LDA+SOC run on AlB2-type TaB2 in P6/mmm, #191 finished: D(E) averaged from about 0.2 eV below to about 0.2 eV above E_F = 0.329 states/eV per atom, mean Fermi speed = 8.574 10⁵ m/s
r²SCAN run on ZrBi in P63/mmc finished: lowest zone-center optical phonon frequency (negative if imaginary) = 65.48 cm-1